Calculated properties

In3C2 [#10] | r2SCAN meta-GGA | atomic volume 20 A^3/atom
Li26AgBi9 [#157] | r²SCAN+rVV10 | shear modulus μ 23.7 GPa | Young's modulus E 57 GPa
SrTaCu2As3 [#160] | r2SCAN meta-GGA | atomic volume 20 A^3/atom
NiCr2ZrO6 [#146] | r²SCAN+U | atomic volume 11 A^3/atom